compound & system & method & remark & result \\
\hline
bare Rh(111) & ordered monolayer of the phosphonic acid C6H7O3P (R-PO(OH)2 → RPO3* + H2, R = phenyl), 4.02 molecules per nm², 2 per cell & BEEF-vdW on rev-vdW-DF2 geometries & not checked against measurements & reaction energy per molecule (from the uncoated surface and the gas, negative if favourable) -0.68 eV; work function of the uncoated surface 5.36 eV \\
an extra Y atom in amorphous SiOₓ with x = 1.5 & Fermi level at mid-gap & r²SCAN+rVV10 on r²SCAN geometries & not checked against measurements; the glass is a bond-switching model & most stable charge state 1 e \\